Computed values

Crystal & Space group & Case & Method & Remark & Result & lab value \\
\hline
Ga3Al2N2P3 & I-4m2 & - & HSE & - & effective mass of electrons 0.19 m₀ & - \\
Mn5NiS8 & I-4m2 & Cu substituting for Mn (4-fold site), 1 in 10 & optPBE-vdW & - & electronic density of states near the Fermi level (within about 0.4 eV) 0.521 states/eV per atom; spin polarization P close to the Fermi level -36.19 %; net spin magnetisation per cell 15.59 μB; highest spin magnetic moment among all atomic sites 3.222 μB & - \\
Au₂C₃SeS₂ & P1̄, #2 & - & GGA-PBEsol & - & crystal density 6.684 g/cc; nearest-neighbor distance averaged over all atoms 1.802 angstrom; cell parameter a 4.374 angstrom; b-axis lattice constant 8.404 angstrom; c 8.936 angstrom; average nearest-neighbor distance for sulfur atoms 1.765 angstrom & - \\
cubic Y2O3 & Ia-3 & V substituting for Y (site 1 of 2), 1 in 16 & r²SCAN & - & computed largest eigenvalue gap in the neighborhood of the Fermi level 2.211 eV & undoped Y2O3 (Ia-3): band gap 5.6 eV (approximate) \\
Mg₅SrP₄ & P3̄m1, #164 & - & HLE16 & - & computed Eg 1.98 eV & - \\
YLaAsSb & R3m, #160 & (112̄0) slab, 4.3 Å thick layer & GGA-PBEsol & - & computed minimum direct band gap 0.952 eV & - \\
Mg₂CaPAs & P3m1, #156 & - & r2SCANh & - & computed Eg 2.21 eV & - \\
La₂CSe & R3̄m, #166 & - & GGA-PBEsol & - & V/N 23.8 Å3/atom & - \\
BaPdNiZn & R3m & Ca substituting for Ba, 1 in 8 & optB88-vdW & - & electronic density of states near the Fermi level (within about 0.4 eV) 0.562 states/eV per atom & - \\
Sr6Te4SSe & C2/m & - & BEEF-vdW & doubtful: it includes the strain energy of another functional's geometry & ΔH_mix relative to Sr₆S₅Se (C2/m) and Sr₆Te₅Se (C2/m) 23.28 meV/atom & - \\
As₂O₃ & C2, #5 & isolated sheet, thickness 1 layer & HSE06+D3 & - & computed Eg 5.40 eV & bulk As2O3 (phase not stated): band gap 4.0 eV \\
Ti₄Zr₃As₄ & Immm, #71 & neutral native Zr interstitial (Zrᵢ), 33-site supercell, all Δμ = 0 relative to the elemental phases & MACE-MPA-0 (machine-learned potential) & - & formation enthalpy 2.74 eV & - \\
C15 TiCo2 & Fd-3m & Ta substituting for Co, 1 in 16 & N12 & - & substitutional energy 0.62 eV & - \\
α-P3N5 & C2/c & C substituting for N (site 2 of 3), 1 in 20 & MACE-MPA-0 (machine-learned potential) & - & substitutional energy 3.58 eV & - \\
Pt₇MnGe₂ & I4/mmm, #139 & (100) slab, 3.9 Å thick layer & GGA-PBEsol & - & net magnetic moment μ 0.47 μB per atom & - \\
GaRhRuTa & I4̄m2, #119 & - & PET-OMAD-S (machine-learned potential) & - & heat of formation -0.56 eV atom⁻¹ & - \\